DFT results

According to PET-OMat-S (machine-learned potential), VB [No. 225] (-1.5% [110] uniaxial strain) has a total energy per atom referenced to zero strain of 1.884 meV atom⁻¹ and a stress along the uniaxial loading direction (positive for tension) of -4.276 GPa.
At the PBEsol+U level, Zn₃LuPAs₂ [No. 187] (-0.5% [0001] uniaxial strain) shows a total energy per atom referenced to zero strain of 0.331 meV atom⁻¹ and a stress along the uniaxial loading direction (positive for tension) of -0.852 GPa.
According to PET-OMat-S (machine-learned potential), CrTiNbN3 [P3m1] (+1% biaxial strain in the (11-20) plane) has a total energy per atom referenced to zero strain of 2.424 meV atom⁻¹ and an average in-plane stress (tensile positive) of 3.955 GPa.
At the DFT (LDA) level, BaSrZr2O6 [Amm2] (-1.5% biaxial strain in the (001) plane, other dimensions held) (remark: doubtful) shows a total energy per atom referenced to zero strain of 8.637 meV atom⁻¹.